Simulation summary

Calculations on Ag7Al4Mg [P-3m1] with r2SCAN yield an E_f of -0.1 eV per atom.
Calculations on InMgSn2 [P4/mmm] with r2SCAN yield an E_f of 0.0 eV per atom.
With r2SCAN, we obtain for Al6WZr [P4/mmm] an E_f of -0.3 eV per atom.
With r2SCAN, we obtain for Ag2AuPd9 [P4/mmm] an E_f of 0.0 eV per atom.
With r2SCAN, we obtain for CaLaPd2 [Amm2] an E_f of -0.8 eV per atom.
With r2SCAN+rVV10, we obtain for RhTe4V [P2/m] an E_f of -0.4 eV per atom.
Calculations on ZrCo12B6 [R-3m] with r2SCAN yield an E_f of -0.2 eV per atom.
Calculations on Co3Pt4V2 [C2/m] with r2SCAN yield an E_f of -0.4 eV per atom.
With r2SCAN, we obtain for Pt3RhV12 [Pmmm] an E_f of -0.5 eV per atom.
Calculations on Cu2F7Tl3 [I4/mmm] with r2SCAN yield an E_f of -1.9 eV per atom.
With r2SCAN, we obtain for Ag3Ti4 [I4/mmm] an E_f of 0.0 eV per atom.
Calculations on SrFe4Sb12 [Im-3] with r2SCAN yield an E_f of -0.1 eV per atom.